First-principles data

bare Si(100) in the p(2×2) buckled-dimer reconstruction, C atom (bonded to 2 H and 2 C; 3.0 Å above the adsorbate-free surface's top heavy atom) of intact adsorbed BuSH, areal coverage of 0.85 per square nanometer by r²SCAN on r²SCAN+rVV10 geometries → ground-state q_Bader(C) 0.07 e, C Bader charge (core-hole state, incl. hole charge) -1.05 e, adsorbate's uptake of Bader electrons in response to core ionisation (overstates the charge transfer) 0.20
hydroxylated α-Al₂O₃ (0001) facet with bridge-bonded OH at a surface concentration of 15.3/nm², C atom (in C3H7Cl2Si; bonded to 3 H and C) of the adsorbed product of the step O-H* + Si(nPr)Cl3 → O-Si(nPr)Cl2* + HCl, areal coverage of 0.73 per square nanometer by r²SCAN on r²SCAN+rVV10 geometries (remark: the product may have lower forms) → ground-state q_Bader(C) -0.02 e, C Bader charge (core-hole state, incl. hole charge) -1.10 e, adsorbate's uptake of Bader electrons in response to core ionisation (overstates the charge transfer) 0.08
InAs [F-43m], C on As's site at the coherent twin boundary on (111), a rotation twin, charge -1 by r²SCAN → Bader charge of C at the site nearest the fault plane -1.36 e, dNN(C), site closest to fault plane 2.235 Å, carbon Bader net charge away from the fault (bulk-like site) -1.35 e, shortest interatomic distance to C at a site far from the fault 2.236 Å
a-SiO₂ with CH₃ bonded to surface Si at 4.1 groups/nm², C atom (in a molecule with no bond to the surface; bonded to 3 H and S) of intact adsorbed MeSO3H, areal coverage of 0.69 per square nanometer by r²SCAN on r²SCAN+rVV10 geometries (remark: one small patch, and a learned potential made the glass) → ground-state q_Bader(C) -0.20 e, C Bader charge (core-hole state, incl. hole charge) -1.25 e, adsorbate's uptake of Bader electrons in response to core ionisation (overstates the charge transfer) 0.08
clean RuAl(110) surface, C atom (in CHO2; bonded to 2 O, and to 2 Ru of the surface) of reacted HCOOH (split into CHO2 (on Al and Ru) and H (on Ru)), areal coverage of 1.00 per square nanometer by r²SCAN on r²SCAN+rVV10 geometries (remark: other products may be lower) → ground-state q_Bader(C) 1.07 e, C Bader charge (core-hole state, incl. hole charge) 0.17 e, adsorbate's uptake of Bader electrons in response to core ionisation (overstates the charge transfer) 1.02
gaseous (diethylamino)silane (SiH3(NEt2)), C atom (bonded to 2 H, N and C; one of 2 alike), molecule in vacuo by r²SCAN on r²SCAN+rVV10 geometries → ground-state q_Bader(C) 0.42 e, C Bader charge (core-hole state, incl. hole charge) -0.73 e
ZrO₂(-111) (monoclinic, hydroxylated, bridging OH at 4.5 nm⁻²), C atom (bonded to 2 H, O and C) of intact adsorbed EtOH, areal coverage of 0.75 per square nanometer by r²SCAN on r²SCAN+rVV10 geometries (remark: a bond of the surface opens) → ground-state q_Bader(C) 0.47 e, C Bader charge (core-hole state, incl. hole charge) -0.60 e, adsorbate's uptake of Bader electrons in response to core ionisation (overstates the charge transfer) 0.16
bare Ru(0001), C atom (bonded to 2 O, and to 3 Ru of the surface) of intact adsorbed CO2, coverage 0.99 per nm² by r²SCAN on r²SCAN+rVV10 geometries → ground-state q_Bader(C) 1.30 e, C Bader charge (core-hole state, incl. hole charge) 0.29 e, adsorbate's uptake of Bader electrons in response to core ionisation (overstates the charge transfer) 1.00
4H-SiC(0001), with one OH on each top Si atom, C atom (in C6H18HfN3; bonded to 3 H and N; one of 6 alike) of the adsorbed product of the step O-H* + Hf(NMe2)4 → O-Hf(NMe2)3* + HNMe2, coverage 1.02 per nm² by r²SCAN on r²SCAN+rVV10 geometries (remark: an idealized termination; the product may have lower forms) → ground-state q_Bader(C) 0.36 e, C Bader charge (core-hole state, incl. hole charge) -0.78 e, adsorbate's uptake of Bader electrons in response to core ionisation (overstates the charge transfer) 0.12, spread of the C 1s initial-state shifts across like atoms (highest minus lowest) 0.42 eV
AlAs [F-43m, No. 216], C_Al at the ISF on the (111) plane, defect charge of +1 by r²SCAN → Bader charge of C at the site nearest the fault plane -0.80 e, dNN(C), site closest to fault plane 2.109 Å, carbon Bader net charge away from the fault (bulk-like site) -0.80 e, shortest interatomic distance to C at a site far from the fault 2.111 Å
clean Mo(110), C atom (bonded to H, 2 C and Ru, and to Mo of the surface; C-C 1.42 to 1.51 Å, C-Ru 2.23 Å, C-surface Mo 2.19 Å) of intact adsorbed (benzene)(1,3-cyclohexadiene)ruthenium, areal coverage of 0.89 per square nanometer by r²SCAN on r²SCAN+rVV10 geometries (remark: partly dissociated, with a bond stretched by over 18%) → ground-state q_Bader(C) -0.35 e, C Bader charge (core-hole state, incl. hole charge) -1.23 e, adsorbate's uptake of Bader electrons in response to core ionisation (overstates the charge transfer) 0.80
clean a-InGaZnO₄ slab, C atom (bonded to H, N and 2 C; one of 2 alike) of intact adsorbed SiH3(NiPr2), areal coverage of 0.86 per square nanometer by r²SCAN on r²SCAN+rVV10 geometries (remark: one small patch, and a learned potential made the glass; partly dissociated, with a bond stretched by over 18%; at best metastable, as a reacted form is lower; a bond of the surface opens) → ground-state q_Bader(C) 0.32 e, C Bader charge (core-hole state, incl. hole charge) -0.73 e, adsorbate's uptake of Bader electrons in response to core ionisation (overstates the charge transfer) 0.16, spread of the C 1s initial-state shifts across like atoms (highest minus lowest) 0.10 eV
bare W(110), C atom (in CO; bonded to O, and to 3 W of the surface) of the adsorbed product of the step W(CO)6 → W(CO)5* + CO*, coverage 0.88 per nm² by r²SCAN on r²SCAN+rVV10 geometries (remark: the product may have lower forms) → ground-state q_Bader(C) 0.05 e, C Bader charge (core-hole state, incl. hole charge) -0.55 e, adsorbate's uptake of Bader electrons in response to core ionisation (overstates the charge transfer) 1.10
NH₂/NH-terminated a-Si₃N₄ (4.3 NH₂ nm⁻², 4.3 NH nm⁻²), C atom (in C6O6W; bonded to O and W; 1.7 Å above the adsorbate-free surface's top heavy atom; one of 4 alike) of reacted W(CO)6 (inserted into a surface Si-N bond), areal coverage of 0.86 per square nanometer by r²SCAN on r²SCAN+rVV10 geometries (remark: one small patch, and a learned potential made the glass; the surface is metastable, as it has a lower form; other products may be lower) → ground-state q_Bader(C) 0.82 e, C Bader charge (core-hole state, incl. hole charge) 0.26 e, adsorbate's uptake of Bader electrons in response to core ionisation (overstates the charge transfer) 0.14, spread of the C 1s initial-state shifts across like atoms (highest minus lowest) 0.08 eV
gaseous (cyclopentadienyl)trimethoxotitanium (TiCp(OMe)3), C atom (bonded to 3 H and O; one of 3 alike), isolated molecule by r²SCAN on r²SCAN+rVV10 geometries → ground-state q_Bader(C) 0.56 e, C Bader charge (core-hole state, incl. hole charge) -0.50 e, spread of the C 1s initial-state shifts across like atoms (highest minus lowest) 0.18 eV
bare Cu(111), C atom (bonded to 3 C, and to Cu of the surface) of intact adsorbed benzaldehyde, coverage 1.14 per nm² by r²SCAN on r²SCAN+rVV10 geometries → ground-state q_Bader(C) -0.14 e, C Bader charge (core-hole state, incl. hole charge) -1.28 e, adsorbate's uptake of Bader electrons in response to core ionisation (overstates the charge transfer) 0.89
pristine (-111) facet of m-HfO₂, C atom (in C2H6N; bonded to 3 H and N; C-N 1.48 Å) of the adsorbed product of the step SiMe3(NMe2) → SiMe3* + NMe2*, areal coverage of 0.76 per square nanometer by r²SCAN on r²SCAN+rVV10 geometries (remark: the product may have lower forms) → ground-state q_Bader(C) 0.32 e, C Bader charge (core-hole state, incl. hole charge) -0.79 e, adsorbate's uptake of Bader electrons in response to core ionisation (overstates the charge transfer) 0.19
gaseous acetylacetone (enol) (Hacac), C atom (bonded to 3 H and C; C-C 1.50 Å), molecule in vacuo by r²SCAN on r²SCAN+rVV10 geometries → ground-state q_Bader(C) 0.05 e, C Bader charge (core-hole state, incl. hole charge) -1.10 e
hydroxyl-covered anatase TiO₂(001) with a terminal OH density of 4.7 × 10¹⁴ cm⁻², C atom (in C9H21O6Ti; bonded to 2 O and 2 C) of the adsorbed product of the step O-Ti(OiPr)3* + O3 → O-Ti(OiPr)2(OCMe2-OOOH)* (earlier: Ti(OiPr)4 binds at O-H and loses OiPr as iPrOH), areal coverage of 0.78 per square nanometer by r²SCAN on r²SCAN+rVV10 geometries (remark: the real surface's full reconstruction is left out; the product may have lower forms) → ground-state q_Bader(C) 1.03 e, C Bader charge (core-hole state, incl. hole charge) -0.05 e, adsorbate's uptake of Bader electrons in response to core ionisation (overstates the charge transfer) 0.14
gaseous tert-butanol (tBuOH), C atom (bonded to O and 3 C), molecule in vacuo by r²SCAN on r²SCAN+rVV10 geometries → ground-state q_Bader(C) 0.56 e, C Bader charge (core-hole state, incl. hole charge) -0.56 e
Ir [Fm-3m, No. 225], Cᵢ, supercell with 108 lattice sites by r²SCAN → Bader charge on C -0.61 e, minimum C-Ir distance 2.03 Å, coordination number of C 6, Ω_rel 8.3 Å^3, average principal value of the force-dipole tensor 19.7 eV
bare Rh(111), C atom (bonded to H, N and C, and to Rh of the surface; one of 2 alike) of intact adsorbed pyridine, coverage 1.01 per nm² by r²SCAN on r²SCAN+rVV10 geometries → ground-state q_Bader(C) 0.36 e, C Bader charge (core-hole state, incl. hole charge) -0.77 e, adsorbate's uptake of Bader electrons in response to core ionisation (overstates the charge transfer) 0.85
clean Ta(110), C atom (in CO; bonded to O, and to 3 Ta of the surface) of the adsorbed product of the step Ru(dmbd)(CO)3 → Ru(dmbd)(CO)2* + CO* (dmbd = 2,3-dimethylbutadiene), areal coverage of 0.81 per square nanometer by r²SCAN on r²SCAN+rVV10 geometries (remark: the product may have lower forms) → ground-state q_Bader(C) -0.38 e, C Bader charge (core-hole state, incl. hole charge) -0.80 e, adsorbate's uptake of Bader electrons in response to core ionisation (overstates the charge transfer) 1.01
Ti₂N [P4₂/mnm, No. 136], migration of the C interstitial, at rest C takes a site of N and pushes that atom out, at the highest saddle for diffusion along [001], C next to 4 Ti by r²SCAN → Bader charge on C -1.74 e, volume of the C atom's Bader basin 12.7 Å^3